Calculated properties

1. monoclinic Ba₂LiGeH [P2₁/m]: r²SCAN+rVV10 volume 26 Å³/atom